Compound & System & Theory & Remark & Quadrupole coupling C_Q of ⁷¹Ga [MHz] \\
\hline
InGaZnO4 in the amorphous phase & Ga atom (bonded to 5 O at 1.93 to 1.97 Å), defect-free, melt-quenched sample 4 & r2SCAN with semicore states & such values missed their lab check; a learned potential made the glass & 18.7 \\